First-principles data

Rh7Sn [Fm-3m, No. 225], Ge-on-Sn substitution, substitution level 1/4 / DFT-PBEsol / energy of substitution -0.20 eV
SiP [R-3m], sheet, 1 layer / DFT (LDA) / ionization energy 6.13 eV
VRu2Ni [P4/mmm, No. 123] / hybrid DFT (HSE06) / atomic volume 12.4 Å^3/atom
B2 TiRu, Rh-on-Ru substitution, substitution level 1/16 / hybrid DFT (HSE06) / energy of substitution 0.17 eV